First-principles data

crystal & symmetry & theory & bulk modulus [GPa] \\
\hline
Ti2VC3 & P-3m1 & PET-OMAD-S (machine-learned potential) & 250 \\
TiMoN & #31 & PET-OMAD-S (machine-learned potential) & 241 \\
BiAlF$_{6}$ & #148 & SevenNet-l3i5 (machine-learned potential) & 13 \\
Zr$_{3}$TiIn$_{2}$C$_{2}$ & #156 & PET-MAD-S 1.6 (machine-learned potential) & 101 \\